Computed values

YPt2Al2 (I4/mmm)
functional: PBE
magnetic moment: 0.00 μB/atom

Na7(HPO4)2(PO4) (Pmn2_1)
functional: PBEsol
formation energy: -2.09 eV/atom